Calculated properties

Task: estimate the SevenNet-0 (machine-learned potential) result for orthorhombic MgCd2Zn3O6 [C222, no. 21].
Answer: bulk modulus B 115 GPa

Task: estimate the DFT-PBE result for orthorhombic Hf2TiMoSi4 [Pmmm, no. 47] (at 9 GPa) (remark: doubtful).
Answer: average DOS within approximately ±0.2 eV of the Fermi level 0.562 states/eV per atom